DFT-r2SCAN run on intermetallic ZrCu3NiGa (space group R3m, rhombohedral) (remark: doubtful: the cell and its end members may not have kept one structure) finished: energy of mixing from ZrNi4Ga and ZrCu4Ga in the F-43m structure = -44.86 meV/atom